[harmonic transition-state theory on rev-vdW-DF2] the reaction Rh(Me-amd)* → Rh(CH3NC(CH3)NCH2)* + H* on Rh(111), Me-amd: N,N'-dimethylacetamidinate (remark: this method missed its lab check on barriers): log10 of the forward rate coefficient in s⁻¹ at 200 °C = 8.6, log10 of the forward rate coefficient in s⁻¹ at 300 °C = 9.3, log10 of the forward rate coefficient in s⁻¹ at 400 °C = 9.8, base-10 logarithm of the per-site reverse rate constant in s⁻¹ at 300 °C and unit coverages = 5.6
[harmonic transition-state theory on RPBE//rev-vdW-DF2] the reaction CH3CHNHCH3* → CH3CNHCH3* + H* on Ru(10-15): log10 of the forward rate coefficient in s⁻¹ at 200 °C = 8.3, log10 of the forward rate coefficient in s⁻¹ at 300 °C = 9.2, log10 of the forward rate coefficient in s⁻¹ at 400 °C = 9.8, base-10 logarithm of the per-site reverse rate constant in s⁻¹ at 300 °C and unit coverages = 6.8
[harmonic transition-state theory on RPBE//rev-vdW-DF2] (CH3)2NNH2* fragmentation step giving N(CH3)2* + NH2* on an Ir(111) slab: log10 of the forward rate coefficient in s⁻¹ at 200 °C = 11.5, log10 of the forward rate coefficient in s⁻¹ at 300 °C = 11.8, log10 of the forward rate coefficient in s⁻¹ at 400 °C = 12.0, base-10 logarithm of the per-site reverse rate constant in s⁻¹ at 300 °C and unit coverages = 4.0, common logarithm of the reaction probability per molecule striking the surface from the gas at 300 °C = -3.1
[harmonic transition-state theory on rev-vdW-DF2] splitting of surface-bound ZnI into adsorbed zinc and iodine atoms on Mo(110) (remark: this method missed its lab check on barriers; a bond is so stretched that an adsorbate may be little more than its pieces; the path may rise further; the barrier may be far too high, as the path may not begin at the reactant's lowest pose; the path may not begin at the reactant's pose; only an estimate, as no saddle converged): log10 of the forward rate coefficient in s⁻¹ at 200 °C = 2.1, log10 of the forward rate coefficient in s⁻¹ at 300 °C = 3.9, log10 of the forward rate coefficient in s⁻¹ at 400 °C = 5.1
[harmonic transition-state theory on r2SCAN+rVV10//rev-vdW-DF2] elementary step Ta(HBr)(NH2)Br3(ad) → Ta(NH2)Br3(ad) + HBr(ad) on ε-TaN(10-11) terminated by N atoms (remark: the same calculation in rev-vdW-DF2 missed its lab check on barriers; no saddle was found on the path): log10 of the forward rate coefficient in s⁻¹ at 200 °C = 12.8, log10 of the forward rate coefficient in s⁻¹ at 300 °C = 13.1, log10 of the forward rate coefficient in s⁻¹ at 400 °C = 13.1, base-10 logarithm of the per-site reverse rate constant in s⁻¹ at 300 °C and unit coverages = 3.6
[harmonic transition-state theory on optB88-vdW//rev-vdW-DF2] reaction cyclo[CH(SiH2)CHCHCHCH]* → cyclo[CH(SiH)CHCHCHCH]* + H* on Si-terminated hexagonal MoSi2(10-11) (remark: the same calculation in rev-vdW-DF2 missed its lab check on barriers): log10 of the forward rate coefficient in s⁻¹ at 200 °C = 12.9, log10 of the forward rate coefficient in s⁻¹ at 300 °C = 13.0, log10 of the forward rate coefficient in s⁻¹ at 400 °C = 13.1, base-10 logarithm of the per-site reverse rate constant in s⁻¹ at 300 °C and unit coverages = 7.8
[harmonic transition-state theory on RPBE//rev-vdW-DF2] reaction Ti(N(CH3)2)2(NH2)Cl* → Ti(N(CH3)2)2(HCl)(NH)* on N/Ti-terminated TiN(100): log10 of the forward rate coefficient in s⁻¹ at 200 °C = -5.6, log10 of the forward rate coefficient in s⁻¹ at 300 °C = -1.8, log10 of the forward rate coefficient in s⁻¹ at 400 °C = 0.9, log10(k_rev/s⁻¹) at 300 °C = 13.1
[harmonic transition-state theory on r2SCAN+rVV10//rev-vdW-DF2] reaction chain-C6* → 2 CCC* on Si-terminated IrSi(011) (axes b < a < c), chain-C6: a chain of bare carbon atoms (remark: the same calculation in rev-vdW-DF2 missed its lab check on barriers): log10 of the forward rate coefficient in s⁻¹ at 200 °C = 2.1, log10 of the forward rate coefficient in s⁻¹ at 300 °C = 3.9, log10 of the forward rate coefficient in s⁻¹ at 400 °C = 5.1, base-10 logarithm of the per-site reverse rate constant in s⁻¹ at 300 °C and unit coverages = 8.8
[harmonic transition-state theory on r2SCAN+rVV10//rev-vdW-DF2] MoO(NH3)Cl4* dissociation to MoOCl4* + NH3* on β-Mo2N(001) (Mo/N termination) (remark: the same calculation in rev-vdW-DF2 missed its lab check on barriers; only an estimate, as no saddle converged; further bonds break past the saddle): log10 of the forward rate coefficient in s⁻¹ at 200 °C = 10.6, log10 of the forward rate coefficient in s⁻¹ at 300 °C = 11.4, log10 of the forward rate coefficient in s⁻¹ at 400 °C = 11.9
[harmonic transition-state theory on optB88-vdW//rev-vdW-DF2] reaction CuO(dmap)* → CuO* + dmap* on Cu(111), dmap: 1-dimethylamino-2-propoxide (remark: the same calculation in rev-vdW-DF2 missed its lab check on barriers): log10 of the forward rate coefficient in s⁻¹ at 200 °C = 4.1, log10 of the forward rate coefficient in s⁻¹ at 300 °C = 5.7, log10 of the forward rate coefficient in s⁻¹ at 400 °C = 6.8, base-10 logarithm of the per-site reverse rate constant in s⁻¹ at 300 °C and unit coverages = 10.6
[harmonic transition-state theory on rev-vdW-DF2] reaction Ti(CH3CH(CH3)O)(CH3C(CH3)O)* → Ti(CH3CH(CH3)O)* + CH3C(CH3)O* on Si/Ti-terminated C54-TiSi2(131) (axes a < b < c) (remark: this method missed its lab check on barriers; the saddle has no imaginary mode on a rigid slab; the barrier may be too low, as DFT didn't follow the whole path): log10 of the forward rate coefficient in s⁻¹ at 200 °C = -6.4, log10 of the forward rate coefficient in s⁻¹ at 300 °C = -2.8, log10 of the forward rate coefficient in s⁻¹ at 400 °C = -0.3, base-10 logarithm of the per-site reverse rate constant in s⁻¹ at 300 °C and unit coverages = 6.4
[harmonic transition-state theory on RPBE//rev-vdW-DF2] reaction Ru(cyclo[CH2CHCHCHCHCH])* → Ru* + cyclo[CH2CHCHCHCHCH]* on Ru/Si-terminated CsCl-type RuSi(110) (remark: a much lower path may exist; DFT didn't follow the whole path): log10 of the forward rate coefficient in s⁻¹ at 200 °C = -12.5, log10 of the forward rate coefficient in s⁻¹ at 300 °C = -8.3, log10 of the forward rate coefficient in s⁻¹ at 400 °C = -5.3, base-10 logarithm of the per-site reverse rate constant in s⁻¹ at 300 °C and unit coverages = 6.9
[harmonic transition-state theory on RPBE//rev-vdW-DF2] reaction Hdmap* → dmap* + H* on Al/Ni-terminated NiAl(110), Hdmap: 1-dimethylamino-2-propanol, dmap: 1-dimethylamino-2-propoxide: log10 of the forward rate coefficient in s⁻¹ at 200 °C = 4.9, log10 of the forward rate coefficient in s⁻¹ at 300 °C = 6.1, log10 of the forward rate coefficient in s⁻¹ at 400 °C = 7.0, base-10 logarithm of the per-site reverse rate constant in s⁻¹ at 300 °C and unit coverages = 4.9, common logarithm of the reaction probability per molecule striking the surface from the gas at 300 °C = -10.8
[harmonic transition-state theory on RPBE//rev-vdW-DF2] the reaction AlH(iPr-amd)* → Al(iPr-amd)* + H* on Al-terminated θ-CuAl2(001), iPr-amd: N,N'-diisopropylacetamidinate: log10 of the forward rate coefficient in s⁻¹ at 200 °C = 9.8, log10 of the forward rate coefficient in s⁻¹ at 300 °C = 10.5, log10 of the forward rate coefficient in s⁻¹ at 400 °C = 11.0, base-10 logarithm of the per-site reverse rate constant in s⁻¹ at 300 °C and unit coverages = 13.1
[harmonic transition-state theory on r2SCAN+rVV10//rev-vdW-DF2] surface reaction SiCl2F2_ads → SiCl2F_ads + F_ads on NiSi(111), Ni/Si termination (remark: the same calculation in rev-vdW-DF2 missed its lab check on barriers; the saddle is mainly another motion than the bond's breaking): log10 of the forward rate coefficient in s⁻¹ at 200 °C = 3.4, log10 of the forward rate coefficient in s⁻¹ at 300 °C = 4.9, log10 of the forward rate coefficient in s⁻¹ at 400 °C = 5.9, base-10 logarithm of the per-site reverse rate constant in s⁻¹ at 300 °C and unit coverages = -6.4, common logarithm of the reaction probability per molecule striking the surface from the gas at 300 °C = -8.3
[harmonic transition-state theory on RPBE//rev-vdW-DF2] the reaction CH3CH(C)NCHCNC(CH2)CH2* + O* → CH3CH(C)NCHCNC(CH)CH2* + OH* on Ni(111): lg(k_f/s⁻¹) at 200 °C, site-normalised, unit coverages = -4.5, lg(k_f/s⁻¹) at 300 °C, site-normalised, unit coverages = -1.4, lg(k_f/s⁻¹) at 400 °C, site-normalised, unit coverages = 0.8, base-10 logarithm of the per-site reverse rate constant in s⁻¹ at 300 °C and unit coverages = 3.9